Simulation summary

ωB97M-V//ωB97X-D3(BJ) gives gaseous Se(SMe) (name: (methanethiolato)selenium) (remark: not checked against measurements) an adiabatic ionization potential of 8.50 eV. r2SCAN with HSE06 band edges gives interstitial As in MgO (space group Fm-3m) (remark: a lower state may be missing) a zero-phonon line for electron capture in charge state +2 of 3.34 eV, a Franck–Condon shift for electron capture at charge +2 of 1.89 eV, an avg. phonon energy (e⁻ capture at q = +2) of 73 meV, a lower-bound estimate of the Huang–Rhys parameter S for electron trapping in charge state +2 of 25.8, a classical barrier height E_b for radiationless electron capture at defect charge +2 of 0.28 eV and a luminescence band width at room temperature for capture of an electron by the defect with charge +2 of 0.93 eV. PBEsol on HSE06 geometries gives the point defect Ga_i in Ga1 P1 (charge 0, spin 1/2, about Cs symmetry, nucleus: P with 4 Ga at 2.30 to 2.38 Å, 2.3 Å from the atom with the most spin) (remark: this charge is never the stable one; the state is in doubt) a ∫(ρ↑ − ρ↓) dV over the atom's Voronoi cell of 0.059 electrons. r2SCAN+rVV10 gives La- and Ta-codoped o-HfO2 (Pca2₁), La at 12.5% and Ta at 12.5% of the cation sublattice (zero stress, one Hf24La4Ta4O64 SQS supercell, coherent switching path through the t-phase) (remark: not checked against measurements; the polar phase is strongly distorted; the tetragonal structure is no minimum here, so the path may pass by others) a transition-state energy for polarization switching, relative to the initial polar state of 34.0 meV per formula unit, an E_reversed − E_initial (dopants fixed in place) of -9.8 meV per formula unit and a ½ΔP on switching, c-axis component of 41.0 μC/cm². r2SCAN gives an O atom (bonded to 2 In and 1 Ga; 3.76 Å from the defect) at an O vacancy holding one H (charge -1; as H on metal; the missing O was bonded to 2 In and 1 Zn; nearest metals In at 1.6 Å, In at 1.8 Å, Zn at 2.2 Å, Zn at 2.6 Å and In at 3.4 Å) in low-density amorphous InGaZnO4 (5.24 g/cm³) (remark: not checked against measurements; a learned potential made the glass; metals trap two of the electrons, and in HSE06 such forms are almost never as stable as charge +1; without the cell's charged background, about 0.2 eV higher per unit of positive charge; with the core hole its sign may differ) an initial-state O 1s core-level shift (CLS) from the mean O binding energy in the defect-free film of 0.25 eV and an initial-state chemical shift of the O 1s XPS binding energy from the same atom's defect-free value of -0.05 eV. RPBE//rev-vdW-DF2 gives the elementary step *BF → *B + *F on Ir(211) (remark: the barrier may be too low, as DFT didn't follow the whole path) a forward activation barrier from the adsorbed reactant of 1.72 eV. harmonic transition-state theory on r2SCAN+rVV10//rev-vdW-DF2 gives the RuCl2(CO)3(a) + SiI3(a) → RuCl(CO)3(a) + SiClI3(a) step at the ruthenium/silicon-terminated (110) plane of RuSi with the CsCl crystal structure (remark: the same calculation in rev-vdW-DF2 missed its lab check on barriers; further bonds break past the saddle) a log10 of the forward rate coefficient in s⁻¹ per surface site at 200 °C, for unit coverages of the reactants of 1.9, a log10 of the forward rate coefficient in s⁻¹ per surface site at 300 °C, for unit coverages of the reactants of 3.9, a log10 of the forward rate coefficient in s⁻¹ per surface site at 400 °C, for unit coverages of the reactants of 5.4 and a log10 of the reverse rate constant in s⁻¹ at 300 °C, per site at unit coverages of 13.1. r2SCAN+rVV10//rev-vdW-DF2 predicts that the reaction Co(iPr-amd)* + H* → Co* + HiPr-amd* on Co(0001) (HiPr-amd: N,N'-diisopropylacetamidine, iPr-amd: N,N'-diisopropylacetamidinate) (remark: this method puts whole depositions too far uphill) has a surface reaction energy ΔE, each adsorbate in its own cell of 0.77 eV.